Computed values

formula  symmetry  case  theory  calculated electronic band gap [eV]
K4SeTe  R-3m  fixed Rb4SeTe cell  HLE16  3.08